Ru4CoNi5 in P2/m / DFT (PBEsol) / mean distance from Co to its 12 nearest neighbours 2.518 Å / mean distance from Ni to its 12 nearest neighbours 2.544 Å
Ta4Co7Rh in P-1, no. 2 / DFT (PBEsol) / mean distance from Co to its 12 nearest neighbours 2.619 Å